Calculated properties

## a-InGaZnO4, O atom (bonded to 2 In, 1 Ga and 1 Zn; 2.67 Å from the defect) at interstitial H (charge -1; as H on metal; nearest metals Zn at 1.7 Å, Zn at 1.8 Å, In at 2.2 Å, Zn at 2.5 Å and In at 3.2 Å)
HSE06 on r²SCAN geometries results
remark: such values missed their lab check; a learned potential made the glass; usually not the lowest form at this charge
quadrupole coupling C_Q of ¹⁷O: 1.57 MHz